Simulation summary

Within r2SCAN, B$_{17}$C$_{5}$ [P1, no. 1] is found to have a volume per atom of 7 Å3/atom.

Be$_{3}$(BO$_{3}$)(CO$_{3}$)(OH) [P1, no. 1] was studied in HSE06, where its volume per atom equals 9 Å3/atom.